Calculated properties

PtPdSi2 (Fm-3m) / HSE06 (remark: doubtful: it includes the strain energy of another functional's geometry) / E_form: -0.35 eV per atom
Co3Si (Pm-3m), spins ferromagnetic / optB86b-vdW / magnetic moment per atom: 0.25 μB/atom
FeCo2PtN (P4/mmm), at 3 GPa / PBEsol / theoretical bandgap energy: 0.00 eV
LaCoGe (P4/nmm), spins alternating (001) planes / vdW-DF-cx / theoretical bandgap energy: 0.00 eV
LiSr2RuO6 (I4/m) / HSE06 / E_form: -1.78 eV per atom
SnGeO3 (R-3), -1% uniaxial strain along [11-20] / LDA / theoretical min. direct gap: 2.939 eV
Ba2HfZrF12 (C222) / HSE06 / atomic volume: 15.0 Å³/atom
MgMnCoPt (P4_2/mmc) / MACE-MPA-0 (machine-learned potential) / energy relative to the ordered F-43m structure: 24.16 meV/atom
La4Ru4AlGa (C2), +2.4% biaxial strain in the (100) plane / AM05 / DOS within ~0.2 eV of E_F: 0.489 states/eV per atom
Au2In4Sn (I4mm), -1.2% uniaxial strain along [001] / r2SCAN / DOS within ~0.2 eV of E_F: 0.417 states/eV per atom / ΔE vs. the undeformed cell: 0.538 meV/atom / uniaxial stress σ (positive in tension): -0.519 GPa
YAgCd (C2/m) / HSE06 (remark: doubtful: it relaxed to a cell whose proportions differ from the given one's by over 8%) / DOS within ~0.2 eV of E_F: 0.464 states/eV per atom / shear modulus (VRH average): 19.77 GPa / Hill-averaged Young's modulus: 53.82 GPa / Poisson's ratio (Hill): 0.361 / longitudinal sound velocity v_l (polycrystalline): 3.528 km s⁻¹ / v_t (polycrystal): 1.646 km s⁻¹
AlNbO4 (Cmcm) / PBEsol / Debye temperature from elastic constants: 500.5 K
PbMoF6 (P312) / r2SCAN / density: 5.087 g/cc / average nearest-neighbor distance ⟨d_NN⟩: 2.028 Å / lattice parameter a: 5.381 Å / c: 5.430 Å / closest interatomic contact involving lead: 2.460 Å
Cu2In2Te3S (C2) / AK13 / theoretical bandgap energy: 0.78 eV
C4H4GaI3N2 (P-1), +1.6% biaxial strain in the (001) plane / LDA (remark: doubtful) / m_h* (harmonic average over directions): 2.295 m₀
Li2SnF6 (P321) / RS-DDH / theoretical bandgap energy: 11.07 eV
SiSe2 (P2_1/c) / revM11 / theoretical min. direct gap: 8.261 eV
C2F6Hg2O6S2 (P-1), at 1.5 GPa / HSE06+D3(BJ) (remark: doubtful) / average electron effective mass: 5.08 m₀
In4Ga2P5As (P3m1), +3% uniaxial strain along [1-100] / PET-MAD-S 1.6 (machine-learned potential) / ΔE vs. the undeformed cell: 5.831 meV/atom / uniaxial stress σ (positive in tension): 2.619 GPa
monoclinic Y2O3 (C2/m), at 5 GPa / GLLB-SC (remark: doubtful) / m_h* (harmonic average over directions): 1.827 m₀
Nb4InGaC2 (P-6m2) / r2SCAN / E_form: -0.60 eV per atom
KZnP (P-6m2), on the lattice of RbZnP / PBEsol / shear modulus (VRH average): 22.05 GPa / Hill-averaged Young's modulus: 53.68 GPa / C11: 109.6 GPa / C12: 31.62 GPa / C13: 0.56 GPa
Ga7P5Sb2 (R3m) / SevenNet-0 (machine-learned potential) / C44: 19.54 GPa / Poisson's ratio (Hill): 0.330 / empirically predicted hardness H_V: 3.507 GPa / longitudinal sound velocity v_l (polycrystalline): 4.469 km s⁻¹ / v_t (polycrystal): 2.250 km s⁻¹ / Debye temperature from elastic constants: 264.4 K
Cr2Se3 (P-31c) / PBEsol+DMFT / largest long-lived d-shell local moment in the paramagnetic state: 3.272 Bohr magnetons / maximum instantaneous local moment of a d shell: 3.501 Bohr magnetons